DFT results

We ran r2SCAN+D3(BJ) on a (100) slab of monoclinic Sc5SiS5 [C2/m] (11.0 Å thick film) and found that its vacuum work function is 3.7 eV.
We ran mBEEF on cadmium at the indium position (8-fold site) in rhombohedral Y3In4 [R-3] (substituted fraction x = 1/16) (remark: doubtful: it includes the strain energy of another functional's geometry) and found that its energy of substitution is 0.4 eV.
We ran r2SCAN on the (001) surface of Ba2MoO4 [I4/mmm] (20.2 Å film) and found that its average nearest-neighbour interatomic distance is 2.234 Å, its slab thickness d between the centres of the outermost atoms is 17.76 Å and its shortest interatomic distance d_min is 1.994 Å.
When a (001) slab of monoclinic Cr2AgS4 [C2/m] (15.8 Å thick film) is calculated with HSE12 (remark: doubtful: this k-mesh is coarse for a metal), the vacuum work function is 5.4 eV.
When orthorhombic TiNb5Co3Ni3 [Imm2] is calculated with PBEsol, the average volume per atom is 14 Å³ per atom.
When beta-NiB4O7 is calculated with HSE06 (remark: doubtful), the calculated max. energy gap near EF is 4.740 eV.
When a (10-10) slab of trigonal ScZr2N3 [P-3m1] (5.5 Å thick film) is calculated with r2SCAN, the γ_surf is 3.1 J/m^2.
When a (11-20) slab of hafnium lead carbide MAX phase (6.7 Å thick film) is calculated with PBEsol, the DOS within ~0.2 eV of EF is 0.618 states/eV per atom.